formula  space group  case  method  remark  result
intermetallic Pd₂In₃  P-3m1  Sn atom occupying a Pd lattice site, 1 of 12 replaced  optB88-vdW  doubtful  N(E) within ~0.4 eV of EF 0.274 states/eV per atom
FeY₈Sb₃TeSe₃  C2/m  -  SG4  -  N(E) within ~0.4 eV of EF 0.544 states/eV per atom
Bi2Te3-type indium(III) telluride  R-3m  -  r²SCAN+D3(BJ)  -  N(E) within ~0.4 eV of EF 0.289 states/eV per atom
Zr2PtSi2  P4/mbm  Cu substituting for Pt, 1 in 6  r²SCAN  -  N(E) within ~0.4 eV of EF 0.400 states/eV per atom
intermetallic Mn₂FeGa  Fm-3m  neutral vacancy on the Mn sublattice, 32-atom supercell  r²SCAN  -  N(E) within ~0.4 eV of EF 0.666 states/eV per atom; spin polarization near the Fermi level -15.95 %; total magnetization of the cell 65.77 μB; largest atomic spin magnetic moment 3.534 μB
intermetallic Ru₃RhAl₄  P4/mmm  Cd atom occupying an Al lattice site (next to 4 Rh and 4 Ru), 1 of 16 replaced  GGA-PBEsol  -  N(E) within ~0.4 eV of EF 0.622 states/eV per atom
Sc10Sn3Sb3  P31m  -  rev-vdW-DF2  -  N(E) within ~0.4 eV of EF 0.850 states/eV per atom
strontium palladium germanide Sr₂PdGe₂  C2/m  -  r²SCAN+D3(BJ)-ATM  -  N(E) within ~0.4 eV of EF 0.496 states/eV per atom
intermetallic Sr₂Au₃AgGa₄  C222  Cu atom occupying an Au lattice site (5-fold site), 1 of 9 replaced  r²SCAN  -  N(E) within ~0.4 eV of EF 0.429 states/eV per atom
Y₈Ge₃PS₄  R-3m  neutral native Y interstitial, 32-atom supercell  HISS  -  N(E) within ~0.4 eV of EF 0.185 states/eV per atom
intermetallic NiFe  R3m  Pt atom occupying a Ni lattice site (site 3 of 4), doped with 25% platinum  GGA-PBEsol  -  N(E) within ~0.4 eV of EF 1.089 states/eV per atom; spin polarization near the Fermi level -45.26 %; total magnetization of the cell 12.6 μB; largest atomic spin magnetic moment 2.703 μB
intermetallic Ni₃Sn₄  R-3m  neutral Ni-on-Sn antisite (6-fold site), 28-atom supercell  vdW-DF3-opt2  -  N(E) within ~0.4 eV of EF 0.530 states/eV per atom
intermetallic Ru₃AuAl₄  Pmmm  Ga atom occupying an Al lattice site (next to 6 Al and 8 Ru), 1 of 16 replaced  GGA-PBEsol  -  N(E) within ~0.4 eV of EF 0.289 states/eV per atom
Cu₂BeGeSe₄  I-42m  -  HSE12  -  N(E) within ~0.4 eV of EF 0.003 states/eV per atom
Sc₃SbSe₂  C2/c  Te atom occupying a Se lattice site (site 1 of 2), 1 of 12 replaced  r²SCAN+SOC  -  N(E) within ~0.4 eV of EF 0.553 states/eV per atom
lanthanum rhodium cobalt boride La₂Rh₃Co₂B₄  Fmmm  neutral vacancy on the La sublattice, 33-atom supercell  vdW-DF-cx  -  N(E) within ~0.4 eV of EF 0.329 states/eV per atom
MgScS2  R-3m  -  LDA  -  N(E) within ~0.4 eV of EF 0.468 states/eV per atom
intermetallic MgHf₅Ir₆  C2/m  Fe atom occupying an Ir lattice site (next to 6 Hf, 4 Ir and 2 Mg), 1 of 12 replaced  SCAN+rVV10  -  N(E) within ~0.4 eV of EF 0.472 states/eV per atom
intermetallic HfPd₅Al  P4/mmm  Au atom occupying a Pd lattice site (12-fold site), 1 of 20 replaced  WC  -  N(E) within ~0.4 eV of EF 0.164 states/eV per atom
intermetallic HfGaAl₂  I4/mmm  Zn atom occupying an Al lattice site, 1 of 18 replaced  GGA-PBEsol  -  N(E) within ~0.4 eV of EF 0.333 states/eV per atom
hafnium tantalum tungsten silicide HfTa₂WSi₂  Fmm2  -  SCAN+rVV10  -  N(E) within ~0.4 eV of EF 0.564 states/eV per atom
niobium vanadium silicide Nb₄VSi₃  C2/c  neutral vacancy on the vanadium sublattice, 32-atom supercell  r²SCAN  -  N(E) within ~0.4 eV of EF 0.597 states/eV per atom
Zr2Ir2SiGe  Pmn21  -  r²SCAN+rVV10  -  N(E) within ~0.4 eV of EF 0.508 states/eV per atom; alloy formation enthalpy from the Pnma parent compounds ZrIrGe and ZrIrSi 0.302 meV/atom
MgRh3B  Amm2  neutral Mg vacancy, 30-atom cell  MS-PBEl  -  N(E) within ~0.4 eV of EF 0.669 states/eV per atom
scandium sulfide Sc₄S₃  Cmmm  Se atom occupying a S lattice site (site 1 of 2), 1 of 12 replaced  HISS  -  N(E) within ~0.4 eV of EF 0.421 states/eV per atom
Ga₃NPSb  C2  -  mTASK  -  N(E) within ~0.4 eV of EF 0.162 states/eV per atom
hafnium cobalt germanide Hf₃Co₂Ge₃  Cmcm  -  rVV10  -  N(E) within ~0.4 eV of EF 0.702 states/eV per atom
Al₂Mo₂B₇C  Fmm2  close dopant pair  r²SCAN+SOC  -  N(E) within ~0.4 eV of EF 0.257 states/eV per atom
intermetallic ScNiCu  I4mm  -  r²SCAN  -  N(E) within ~0.4 eV of EF 0.683 states/eV per atom
tantalum tungsten molybdenum phosphide TaWMoP₃  P-6m2  Ag atom occupying a Mo lattice site, 1 of 6 replaced  optB88-vdW  -  N(E) within ~0.4 eV of EF 0.418 states/eV per atom
Pt5Se7Te3  Cm  -  r²SCAN  -  N(E) within ~0.4 eV of EF 0.293 states/eV per atom
intermetallic Ti₂Zn₅Sn  Pbam  Mo atom occupying a Ti lattice site, 1 of 8 replaced  GGA-PBEsol  -  N(E) within ~0.4 eV of EF 0.386 states/eV per atom